- ordered NiS$_{0.5}$Se$_{0.5}$ [I$\bar{4}$m2, No. 119]: hybrid DFT (HSE06) (remark: doubtful: it includes the strain energy of another functional's geometry) formation energy -0.52 eV/atom
- Li$_{3}$PuO$_{4}$ (lithium plutonium oxide) [I4/mmm, No. 139]: SevenNet-0 (machine-learned potential) lowest optical phonon at the zone centre (negative if imaginary) 146.9 cm⁻¹
- Nb$_{5}$Ir intermetallic [Cmmm, No. 65]: MS-B86bl density of states within about 0.2 eV of the Fermi level 0.576 states/eV per atom
- CH$_{7}$Ga$_{3}$O [P$\bar{1}$, No. 2], (010)-plane biaxial strain: -3.6%, cell clamped out of plane: HSE06+D3(BJ) calculated band gap 3.48 eV
- SiCl$_{2}$F$_{3}$I [Cmce, No. 64], at p = 0.5 GPa: r2SCAN+D3(BJ)-ATM calculated band gap 2.55 eV
- GeClBr [C2/m, No. 12]: r2SCAN+rVV10 hole mass (harmonic mean over directions) 1.692 m_e
- Ba$_{5}$Mn$_{5}$O$_{13}$ (barium manganese oxide) [P4/m, No. 83]: r2SCAN+rVV10 net magnetic moment 0.83 μB/atom
- Fe4Pd4Ni5 [I4/m]: EAM (force field) bulk modulus 150 GPa